Calculated properties

crystal & system & functional & remark & energy of the initial state relative to the neutral passivated site alone and HCl in the gas [eV] \\
\hline
Ge dangling bond backed by two Si and one Ge near the interface of SiO$_{2}$ on relaxed Si$_{0.5}$Ge$_{0.5}$(001) & 0.5 Å into the Si0.5Ge0.5 from interface 2, total charge 0, reaction: Ge-H + HCl → Ge-Cl + H2 & r2SCAN+rVV10 & one path at one site in one model; the start differs between HSE06 and r2SCAN; not checked against measurements & 0.67 \\